Computed values

HSE gives NbZrW (Imma, No. 74) a calculated electronic band gap of 0.0 eV.
HSE gives BaSrMgTeO6 (Cm, No. 8) (remark: doubtful) a calculated electronic band gap of 4.3 eV.
GGA-PBEsol predicts that MAX-phase niobium gallium carbide (+0.8% biaxial strain parallel to (10-10)) has a calculated electronic band gap of 0.0 eV.
PBEsol+SOC gives MgLaSn (P6_3/mmc, No. 194) a calculated electronic band gap of 0.0 eV.
DD-PBE0 predicts that CsCuSe (P21/m) has a calculated electronic band gap of 3.5 eV.
r²SCAN predicts that ZnZr3Ti2 (P4/mmm, No. 123) has a calculated electronic band gap of 0.0 eV.
WC predicts that TaV2N (C2/m) has a calculated electronic band gap of 0.0 eV.
PBEsol+U gives ordered Cd0.25Mg0.75O (R-3m, No. 166) a calculated electronic band gap of 2.3 eV.
r2SCANh gives ordered Sn0.125Si0.875 (Cmm2, No. 35) a calculated electronic band gap of 0.7 eV.
r²SCAN gives CoNiGeSi (Pmc2_1, No. 26) (cell parameters taken from PdNiGeSi) a calculated electronic band gap of 0.0 eV.
HSE gives K4H2ClBr (P2/m, No. 10) (-3% biaxial strain parallel to (001)) a calculated electronic band gap of 4.7 eV.
LDA gives BeGaAlSe4 (I-4, No. 82) (-1.6% biaxial strain parallel to (001)) a calculated electronic band gap of 1.7 eV.
r2SCAN+D3(BJ)-ATM+SOC predicts that BiSb3S4Te2 (Cm) (-1% uniaxial strain along [010]) has a calculated electronic band gap of 0.3 eV.
HSE predicts that Li2RbPS4 (I-42m, No. 121) has a calculated electronic band gap of 3.6 eV.
r²SCAN predicts that K2SnMg2Te4 (C2/m, No. 12) (cell parameters taken from Tl2SnMg2Te4) has a calculated electronic band gap of 1.2 eV.
HSE predicts that Sc2InAlN4 (R-3m) has a calculated electronic band gap of 2.5 eV.
GFN1-xTB (tight binding) predicts that PbSi7 (P3m1, No. 156) has a calculated electronic band gap of 0.0 eV.
r²SCAN gives BaFeO3 (Pm-3m, No. 221) (-1.5% biaxial strain parallel to (001)) a calculated electronic band gap of 0.0 eV.
HSE06+D3(BJ) gives ZrTi2SSe5 (Cm, No. 8) a calculated electronic band gap of 0.2 eV.
HSE gives Cu2CaGeS4 (I-42m, No. 121) a calculated electronic band gap of 2.5 eV.
r²SCAN predicts that InAlNSb (P222_1, No. 17) (remark: doubtful: it relaxed to a cell whose proportions differ from the given one's by over 8%) has a calculated electronic band gap of 0.0 eV.
HISS+SOC predicts that Ag2UO4 (I4/mmm) has a calculated electronic band gap of 3.3 eV.
HSE predicts that Co2NiAl3 (C2/m, No. 12) (-4.5% biaxial strain in (001), no Poisson relaxation) has a calculated electronic band gap of 0.0 eV.
HSE12+SOC predicts that A-type Y2O3 (P-3m1) (at 8 GPa) has a calculated electronic band gap of 6.3 eV. Measurements on Y2O3 (cubic, Ia-3) at ambient pressure find a band gap of 5.6 eV.